Computed values

Compound, Symmetry, System, Method, Calculated electronic band gap [eV]
NaLiNb2O6, R3, (11-20) in-plane biaxial strain of +1%, PBEsol, 3.11
In4Ga4SSe7, P3m1, under 4 GPa, HSE06@PBE, 1.30